Computed values

(110) ordered Sn0.25Si0.25Ge0.5 surface [I-42d, #122], film thickness: 6.3 Å, termination: H; LDA; excess energy per unit surface area vs. the bulk and free H2 molecules 0.162 J/m²
ditantalum pentoxide (Ta2O5) [Cmmm, #65], (010) surface plane, t_film = 6.5 Å; PBE; electron affinity χ 3.73 eV [lab value: Ta2O5 (phase not stated): electron affinity = 3.3 eV]
GeSnSi2O8 [Pmmm]; LDA; volume 9.0 Å3/atom
MgSiTe3 [R3m, #160], Al dopant on a Si site, substitution level 1/7; rVV10; energy of substitution -1.13 eV